[HSE06+D3(BJ)] monoclinic C₅H₅ClIAs (space group No. 11), at 1 GPa: calculated E_gap = 3.15 eV
[r²SCAN] Cs4Se2TeS3 (space group P1), P1 order with 25% unlike pairs (remark: doubtful: a label or description may not fit the structure that was computed): energy difference ΔE with respect to the P1 arrangement having 75% dissimilar-atom pairs = 0.004 meV/atom
[r2SCAN+D3(BJ)] orthorhombic CHN (remark: doubtful: two programs disagree under rVV10): cell volume per atom = 12.8 Å³ per atom
[optB86b-vdW] Sr3Al2In4 (space group C2/m): density of electronic states g(E) within roughly 0.2 eV on either side of the Fermi level = 0.399 states/eV per atom
[HSE06] monoclinic SnInAg (space group No. 12), -2% uniaxial strain along [001] (remark: doubtful: it relaxed to a cell whose proportions differ from the given one's by over 8%): cell volume per atom = 24.8 Å³ per atom
[HSE03] TiMnIrRu (space group P-43m) (remark: doubtful: it includes the strain energy of another functional's geometry): total energy with respect to the F4̄3m-ordered phase = -17.60 meV/atom
[rSCAN] PbGeSeO6 (space group P312), +1.5% uniaxial strain along [0001]: calculated E_gap = 2.54 eV
[r²SCAN] cubic Ga₂Ir (space group No. 225): D_calc = 10.84 g cm⁻³, mean NN distance = 2.546 Å, lattice constant a = 5.879 Å, average nearest-neighbor distance at the 4-coordinate Ga site = 2.546 Å
[revTPSS] VCdI4 (space group C2/m) (remark: doubtful: it includes the strain energy of another functional's geometry): enthalpy of formation = -0.66 eV/atom
[HSE06] rhombohedral In₄Rh₂IrBa (space group No. 166), +3% biaxial strain in the (11-20) plane: cell volume per atom = 23.5 Å³ per atom
[PET-OMat-S (machine-learned potential)] cubic Y₃GeN (space group No. 221) (remark: without LO-TO splitting): highest optical phonon frequency at Γ = 445 1/cm
[r²SCAN] trigonal In₃Au₂Ag₆Pd (space group No. 156) (remark: doubtful: it includes the strain energy of another functional's geometry): enthalpy of formation = -0.09 eV/atom